Computed values

When the molybdenum tungsten carbide Mo2W3C5 (Amm2, orthorhombic) is calculated with r2SCAN, the volume is 10 Å³ per atom. We ran r2SCAN on the zirconium titanium silicide ZrTiSi (P4/nmm, tetragonal) and found that its density of states within about 0.2 eV of the Fermi level is 0.826 states/eV per atom, its Drude plasma energy (mean over directions) is 3.713 eV, its Drude plasma energy (in the basal plane) is 4.162 eV, its Drude plasma energy (along c) is 2.591 eV, its resistivity times mean free path, ρλ (mean over directions) is 12.30 10⁻¹⁶ Ω m² and its resistivity times mean free path, ρλ (in the basal plane) is 9.926 10⁻¹⁶ Ω m². We ran LAK on Li2GaO2F (P-3m1, trigonal) and found that its computed band gap is 5.5 eV. When the lithium tantalum telluride Li3TaTe4 (P-43m, cubic) is calculated with r2SCAN, the volume is 37 Å³ per atom. We ran r2SCAN on Ta3In intermetallic (P4/mmm, tetragonal) (uniaxial [001] strain of +2.4%, laterally clamped) and found that its resistivity from phonons at 300 K (in the basal plane) is 24.13 μΩ cm, its resistivity from phonons at 300 K (along c) is 63.98 μΩ cm, its electron-phonon coupling constant λ is 0.366 and its electrons' mean free path at 300 K is 5.899 nm. When AlB2P2As (Imm2, orthorhombic) ((100) in-plane biaxial strain of -0.5%) is calculated with PBEsol, the volume is 15 Å³ per atom. When MgZrRu4 intermetallic (F-43m, cubic) (same cell size and shape as MgZrFe4) is calculated with PBEsol+SOC, the density of states within about 0.2 eV of the Fermi level is 0.953 states/eV per atom. When TiAl2 (Cmmm) is calculated with r2SCAN+D3(BJ)-ATM, the density of states within about 0.2 eV of the Fermi level is 0.399 states/eV per atom.